DFT results

crystal, case, theory, mean length of the stretching bonds [Å], Cartesian force constant between the bond's two atoms (along the bond) [eV/Å²]
otherwise H-saturated Si(110) surface, "band of the Si-H stretch of SiH bonded to Ge and two Si (one mode per cell) at the reacting site before the step Cl* + H* → HCl(g) (at two bonded surface atoms (Si-Cl and Ge-H)), cell area 1.3 nm²", r2SCAN+rVV10, 1.493, 16.0